Computed values

Crystal; System; Functional; Remark; Result
reactant complex (RC) of the oxidative addition Ni(CO)3(g) + H2S(g) → NiH(SH)(CO)3(g); singlet state; ωB97X-D3(BJ); -; "S-H distance (bond that the reaction breaks) 1.34 Å; S-H Mayer bond order (bond that the reaction breaks) 0.97; Ni-S distance (bond that the reaction forms) 2.32 Å; Ni-S Mayer bond order (bond that the reaction forms) 0.46; Ni-H distance (bond that the reaction forms) 2.97 Å; Ni-H Mayer bond order (bond that the reaction forms) 0.00"
Si(110) slab with H atoms on the remaining surface sites; band of the antisymmetric Ge-H stretch of GeH3 bonded to Ge (2 modes per cell) at the reacting site after the step GeH4(g) → GeH3* + H* (at two bonded surface atoms (bare Ge and bare Ge)), supercell cross-section 1.3 nm²; rev-vdW-DF2; the product may have lower forms; mean length of the stretching bonds 1.541 Å
SiH3N(CH3)2(ads) → N(CH3)2(ads) + SiH3(ads) on ScSi(010) (Sc/Si termination, cell axes c < a < b); -; RPBE//rev-vdW-DF2; not checked against measurements; reaction energy (each species adsorbed separately) -0.51 eV
cubic yttria; yttrium-site silicon, charge 0, spin 1/2, on the Y site with 6 O at a mean 2.28 Å, about C1 symmetry, nucleus: O with 4 Y at 2.25 to 2.30 Å, 4.2 Å from the atom with the most spin; r2SCAN on HSE06 geometries; this charge is never the stable one; "quadrupole coupling eQVzz/h of ¹⁷O -0.89 MHz; net spin on the atom (in its Voronoi cell) 0.035 electrons"
pristine Pt(111); ordered monolayer of the alcohol C4H10O (R-OH → RO* + ½ H2, R = butyl); r2SCAN+rVV10 on rev-vdW-DF2 geometries; "not checked against measurements; a small difference, which magnifies errors"; "reaction energy per added molecule (on going from 3.75 to 4.28 per nm², negative if favourable) 0.5 eV; reaction energy per added molecule (on going from 4.28 to 5.00 per nm², negative if favourable) -0.1 eV"
RuO3(OH)* → RuO3* + OH* on Al/Ru-terminated RuAl(110); -; RPBE//rev-vdW-DF2; further bonds break past the saddle; activation barrier from the adsorbed reactant 0.39 eV
the reaction MoOCl3* → MoOCl2* + Cl* on Mo(110) precovered with 10.7 Si per nm²; 1.12 nm² cell; harmonic transition-state theory on rev-vdW-DF2; "this method missed its lab check on clean surfaces' barriers; the surface itself rearranges; may be too fast, as any rise to the separated fragments isn't counted"; "log10 of the forward rate constant in s⁻¹ (200 °C) 10.3; log10 of the forward rate constant in s⁻¹ (300 °C) 10.8; log10 of the forward rate constant in s⁻¹ (400 °C) 11.1"
oxidation of the Si–Ge bond in the SiGe cluster model Si(GeH3)(SiH3)(OH)-GeH3 by HO2⁻ in water; reactants plus 3 explicit H2O, etchant conc. 1 M, multistep oxidative route; ωB97M-V/SMD//B3LYP-D4; "this method missed its lab check; ωB97M-V's barriers for Ge and SiGe are far above those from measured etch rates"; "gas-phase electronic part of the Gibbs energy barrier at 25 °C 14.2 kJ/mol; continuum solvation part of the Gibbs energy barrier at 25 °C 11.9 kJ/mol; zero-point part of the Gibbs energy barrier at 25 °C 0.5 kJ/mol; thermal enthalpy part of the Gibbs energy barrier at 25 °C -2.9 kJ/mol; entropic (-TΔS) part of the Gibbs energy barrier at 25 °C 8.4 kJ/mol"